- thortveitite-type cadmium pyrovanadate (110) surface, 11.1 Å thick layer: PBE electron affinity 4.60 eV
- ordered In0.8Ga0.2P0.4Sb0.6 (Cm, No. 8): PET-MAD-S 1.6 (machine-learned potential) volume 29.7 Å3/atom
- Cd3SeTe2 (P3m1), (11-20) surface, 6.9 Å film: revPBE+D3 (remark: doubtful: it includes the strain energy of another functional's geometry) γ_surf 0.43 J/m²
- PbSi2C3 (100) surface (Imm2, No. 44), 9.8 Å thick layer: HSE06 calculated VBM–CBM gap 0.96 eV